Task: estimate the DD-RSH-CAM result for a Mg substitutional on Ga in rhombohedral IGZO in #160 (remark: a lower state may be missing; the host's gap may be too wide; this method missed its lab check).
Answer: transition level above valence band (0/-1) 1.92 eV and transition level below conduction band (0/-1) 2.54 eV

Task: estimate the HSE06 hybrid DFT result for a Sr substitutional on Si in 3C-carborundum in #216.
Answer: transition level above valence band (+2/+1) 0.46 eV, transition level below conduction band (+2/+1) 1.77 eV, transition level above valence band (+1/0) 0.89 eV, transition level below conduction band (+1/0) 1.34 eV, transition level above valence band (0/-1) 1.59 eV and transition level below conduction band (0/-1) 0.63 eV

Task: estimate the HSE06 hybrid DFT result for a native Hf interstitial in monoclinic hafnium(IV) oxide in #14 (net spin 1 μB at charge +1 and 0 μB at charge 0, in a metastable form at charge +1).
Answer: transition level above valence band (+1/0) 4.66 eV and transition level below conduction band (+1/0) 1.06 eV

Q: What does DD-RSH-CAM give for Ge on Hf's site in HfZrO4 in Cmmm (remark: the carriers may be the host's own; a charge may not be stable)?
A: The transition level above valence band (+2/+1) is 1.19 eV and the transition level below conduction band (+2/+1) is 5.26 eV.

Task: estimate the rev-vdW-DF2 result for free-standing 2H-WSe$_{2}$ monolayer with Pd at the W site (remark: such values missed their lab check).
Answer: transition level above valence band (+1/0) 0.20 eV, transition level below conduction band (+1/0) 1.40 eV, transition level relative to the vacuum level (+1/0) -5.11 eV, transition level above valence band (0/-1) 1.00 eV, transition level below conduction band (0/-1) 0.60 eV and transition level relative to the vacuum level (0/-1) -4.31 eV

Task: estimate the HISS result for F in an interstitial position in m-zirconium(IV) oxide (net spin 2 μB at charge +1 and 1 μB at charge 0, in a metastable form at charge +1) (remark: the same atoms are lower as another defect; the host itself traps this carrier about as well; this method missed its lab check).
Answer: transition level above valence band (+1/0) 0.75 eV and transition level below conduction band (+1/0) 5.39 eV

Task: estimate the HSE06 hybrid DFT result for Cu in an interstitial position in 2H-moly disulfide in #194 (remark: a lower state may be missing; less sure for a partly filled d or f shell; this method missed its lab check).
Answer: transition level above valence band (+1/0) 1.25 eV and transition level below conduction band (+1/0) 0.20 eV

Task: estimate the r2SCAN with HSE06 band edges result for Fe in an interstitial position in α-trisilicon tetranitride (remark: a lower state may be missing; less sure for a partly filled d or f shell; the host's gap may be too narrow).
Answer: transition level above valence band (-2/-3) 5.27 eV and transition level below conduction band (-2/-3) 0.86 eV

Task: estimate the DD-r2SCAN result for a Zn substitutional on Si in sinoite (disilicon dinitride oxide) (in its lowest form at each charge) (remark: not checked against measurements).
Answer: transition level above valence band (0/-1) 2.14 eV, pressure coefficient of the transition level's height above the valence band (0/-1) 16 meV/GPa and pressure coefficient of the transition level's depth below the conduction band (0/-1) 47 meV/GPa

Task: estimate the HSE06 hybrid DFT result for interstitial Si inside the layer in free-standing monolayer 2H-MoSe2 (remark: the defect holds the carrier little better than the perfect sheet does; the same atoms are lower as another defect; such values missed their lab check).
Answer: transition level above valence band (0/-1) 2.07 eV, transition level below conduction band (0/-1) -0.09 eV and transition level relative to the vacuum level (0/-1) -3.65 eV

Q: What does r2SCAN meta-GGA give for an In substitutional in diamond cubic elemental silicon in #227 (in its lowest form at each charge)?
A: The transition level above valence band (0/-1) is 0.02 eV, the pressure coefficient of the transition level's height above the valence band (0/-1) is -2 meV/GPa and the pressure coefficient of the transition level's depth below the conduction band (0/-1) is -16 meV/GPa.
As measured, Si (diamond, Fd-3m) has a defect level above the valence band of 0.16 eV (for In, acceptor).

Task: estimate the G0W0@r2SCAN + r2SCAN relaxation energies result for Ti in an interstitial position in cubic boron nitride in #216 (remark: a lower state may be missing; not converged with the cell's size; less sure for a partly filled d or f shell; a charge may not be stable; the host's gap may be too narrow; not checked against measurements).
Answer: transition level above valence band (+1/0) 3.62 eV

Q: What does HSE06 hybrid DFT give for a La substitutional on Ti in tetragonal perovskite barium metatitanate (remark: the perfect host is probably unstable at 0 K; less sure for a partly filled d or f shell; the host's gap is unsure; not checked against measurements)?
A: The transition level above valence band (0/-1) is 0.35 eV and the transition level below conduction band (0/-1) is 3.02 eV.

Task: estimate the HSE06 hybrid DFT result for Ag in an interstitial position in alpha-quartz silicon(IV) oxide (remark: a lower state may be missing; less sure for a partly filled d or f shell; a charge may not be stable; the carriers may be the host's own; the host's gap may be too narrow; this method missed its lab check).
Answer: transition level above valence band (+2/+1) 0.25 eV and transition level below conduction band (+2/+1) 7.57 eV

Q: What does DD-RSH-CAM give for a Bi substitutional on Ge in tetragonal ordered Ge$_{0.25}$Si$_{0.75}$ in #115 (an ordered alloy) (remark: spin-orbit coupling matters here, and is left out; a less sure level; may be too deep; this method missed its lab check)?
A: The transition level above valence band (+1/0) is 0.69 eV and the transition level below conduction band (+1/0) is 0.20 eV.

Task: estimate the r2SCAN+rVV10 result for Sb adatom defect on a suspended 1T-SnS$_{2}$ monolayer (remark: a carrier spreads over the cell; such values missed their lab check).
Answer: transition level above valence band (0/-1) 2.17 eV, transition level below conduction band (0/-1) -0.22 eV and transition level relative to the vacuum level (0/-1) -4.94 eV

Task: estimate the r2SCAN with HSE06 band edges result for P in an interstitial position in rutile magnesium difluoride (remark: a lower state may be missing; an unsure finite-size correction; the host's gap may be too narrow).
Answer: transition level above valence band (+5/+3) 2.38 eV, transition level below conduction band (+5/+3) 7.09 eV, transition level above valence band (+3/+2) 3.65 eV, transition level below conduction band (+3/+2) 5.81 eV, transition level above valence band (+2/+1) 4.57 eV and transition level below conduction band (+2/+1) 4.89 eV

Q: What does r2SCAN+rVV10 with HSE06 band edges + a hydrogenic model with r2SCAN's band mass give for Cu in an interstitial position in zinc-blende indium monoantimonide in #216 (remark: an unsure finite-size correction; a lower state may be missing; spin-orbit coupling matters here, and is left out; less sure for a partly filled d or f shell; this method missed its lab check)?
A: The transition level above valence band (+1/0) is 0.36 eV and the transition level below conduction band (+1/0) is 0.00 eV.

Q: What does DD-RSH-CAM give for a Pt substitutional in cubic carbon in #227 (remark: not converged with the cell's size; spin-orbit coupling matters here, and is left out; less sure for a partly filled d or f shell)?
A: The transition level above valence band (0/-1) is 3.88 eV and the transition level below conduction band (0/-1) is 1.67 eV.

Q: What does r2SCAN with HSE06 band edges give for an Ag substitutional on Al in corundum (aluminum(III) oxide) (remark: less sure for a partly filled d or f shell; the host's gap may be too narrow)?
A: The transition level above valence band (+2/+1) is 1.17 eV, the transition level below conduction band (+2/+1) is 6.94 eV, the transition level above valence band (+1/0) is 1.78 eV, the transition level below conduction band (+1/0) is 6.33 eV, the transition level above valence band (0/-1) is 3.29 eV and the transition level below conduction band (0/-1) is 4.82 eV.

Task: estimate the r2SCAN meta-GGA result for Mo in an interstitial position in wurtzite gallium mononitride in #186 (net spin 2 μB at charge +2 and 1 μB at charge +1) (remark: this method missed its lab check).
Answer: transition level above valence band (+2/+1) 1.91 eV and transition level below conduction band (+2/+1) 0.46 eV

Q: What does G0W0@r2SCAN + r2SCAN+rVV10 relaxation energies give for an Au substitutional on In in zinc-blende indium monophosphide in #216 (remark: spin-orbit coupling matters here, and is left out; less sure for a partly filled d or f shell; not converged with the cell's size; not checked against measurements)?
A: The transition level above valence band (-1/-2) is 0.95 eV.